Computed values

With r2SCAN meta-GGA, we obtain for V_O + N near the interface of a-HfO2 on a-InGa3Zn2O8 (d_int = 1.4 Å (in a-InGa3Zn2O8, from interface #1)) (remark: one site in one model; one charge is only metastable; the glass itself may hold the carrier; the defect moves or rebonds away from this site; a nearby site is lower; a lower state of another sort isn't counted; includes a wider rearrangement of the stack; an unsure charge correction; the same calculation in HSE06 missed its lab check) a transition level above valence band of amorphous InGa3Zn2O8 (+3/+2) of 1.91 eV.
With HISS, we obtain for N_O with added H near the a-Al2O3/a-InGa3Zn2O8 interface (d_int = 0.2 Å (in a-InGa3Zn2O8, from interface #1)) (remark: one site in one model; the passivant doesn't stay bonded at the defect; includes a wider rearrangement of the stack; an unsure charge correction; the same calculation in HSE06 missed its lab check) a transition level above valence band of amorphous InGa3Zn2O8 (+4/0) of 2.44 eV.